DFT results

transition-state theory on RPBE with r2SCAN+rVV10's prefactor run on isolated Cu adatom on Cu(111) with 0.25 ML of Zr substituted into the surface layer (remark: not checked against measurements; the added element's arrangement is assumed) finished: hopping rate per path in the easiest direction at 25 °C = 8600 s⁻¹, hopping rate per path in the easiest direction at 100 °C = 500000 s⁻¹, hopping rate per path in the easiest direction at 250 °C = 5.2e+07 s⁻¹, hopping rate per path in the easiest direction at 400 °C = 6.8e+08 s⁻¹